Calculated properties

## monoclinic TaVSe3 [C2/m, monoclinic]
r2SCAN+SOC results
local orbital moment on Ta with [0.26 1 −0.48] as the spin quantisation axis: -0.015 Bohr magnetons
local orbital moment on V with [0.26 1 −0.48] as the spin quantisation axis: -0.010 Bohr magnetons
local orbital moment on Ta with [1 −0.54 0.93] as the spin quantisation axis: -0.007 Bohr magnetons
local orbital moment on V with [1 −0.54 0.93] as the spin quantisation axis: -0.003 Bohr magnetons

## Sc7Ir2Se2 [Imm2], 193Ir Mössbauer spectrum
r²SCAN results
QS(Ir): 6.09 mm/s
EFG tensor eigenvalue Vzz for Ir: 34.6 ×10²¹ V/m²
asymmetry parameter η of the Ir EFG tensor: 0.95

## monoclinic V5Se4S4 [C2/m, monoclinic]
r2SCAN+SOC results
E_MCA: 0.028 meV per magnetic atom

## monoclinic VO2F (vanadium dioxyfluoride) [Cc, monoclinic]
r²SCAN results
√⟨u_a²⟩ of F at 298 K: 0.102 Å
b-axis RMS displacement of F at 298 K: 0.096 Å
square root of the c-axis mean-square displacement (MSD) of F at 298 K: 0.100 Å

## RbAu3Se2 [P-3m1]
r2SCAN+rVV10 results
EFG tensor eigenvalue Vzz for Au: -37.7 ×10²¹ V/m²
asymmetry parameter η of the Au EFG tensor: 0.13

## hexagonal Ti4AuC3 [P63/mmc, hexagonal]
r²SCAN results
EFG tensor eigenvalue Vzz for Au: -35.7 ×10²¹ V/m²
asymmetry parameter η of the Au EFG tensor: 0.00
Au NQCC (absolute value): 472 MHz
highest nuclear quadrupole resonance frequency of gold: 236 MHz

## RuIrGaAl [Pmmm]
r²SCAN results
EFG tensor eigenvalue Vzz for Ir: 11.8 ×10²¹ V/m²
asymmetry parameter η of the Ir EFG tensor: 0.30

## Hf2ON2 [I4/mmm], S on N's site
r2SCAN with HSE06 band edges results
(+/0) thermodynamic transition level above the valence band edge: 2.17 eV
(+/0) thermodynamic transition level below the conduction band edge: 0.85 eV